HfN4TiZr2 (C2/m, No. 12), neutral Hf vacancy defect, supercell size: 32 atoms by HISS -> near-Fermi-level density of states (DOS, window half-width ≈ 0.4 eV) 0.195 states/eV per atom
TaNbRu4Co2 (Pmm2), neutral Co-on-Ta antisite, 32-atom cell by DFT (PBEsol) -> near-Fermi-level density of states (DOS, window half-width ≈ 0.4 eV) 1.156 states/eV per atom, degree of spin polarisation around E_F 0.11 %, total magnetization of the cell 1.148 μ_B, highest spin magnetic moment among all atomic sites 0.831 μ_B